Simulation summary

## C at a Σ = 13 (431)[-111] symmetric tilt GB in body-centred cubic Mo, substituting for Mo 2.4 Å from the boundary plane, one solute atom per 1.01 nm²
r²SCAN results
remark: this method missed its lab check; the solute relaxes over 1 Å off that site
impurity segregation energy, bulk Mo interstitial site as zero (negative = exothermic segregation): -0.38 eV